Calculated properties

Sn(C2O4)(OH)4²⁻ ion in water solution, octahedral, singlet, ligand bound by 2 carboxyl O; ligand, in any protonation state: oxalate | B3LYP-D4/C-PCM with no outer waters | bond length r(Sn–O) to the ligand's carboxyl group 2.192 Å | minimum Sn–OH bond distance 2.047 Å | d_max(Sn–OH) 2.053 Å